| Crystal | Space group | Method | Result |
|---|---|---|---|
| AlRhVHf | F-43m | DFT-r2SCAN | mean Bader charge (Hf) 1.33 e; mean Bader charge (V) 0.33 e; mean Bader charge (Rh) -2.53 e; mean Bader charge (Al) 0.87 e |
| ZnPd2Mg7 | P3m1 | DFT-r2SCAN | nearest neighbours (Mg–Pd) 2.59 Å; nearest neighbours (Mg–Zn) 2.70 Å; nearest neighbours (Mg–Mg) 2.88 Å |